Computed values

At the r²SCAN level, the (110) face of PtGaAl4 (I4_1/amd, #141) (film 10.5 angstroms in thickness) shows an average nearest-neighbor distance of 2.525 Å, a height difference between the highest and lowest nuclei in the film of 8.901 Å and a minimum atomic pair distance r_min of 2.456 Å.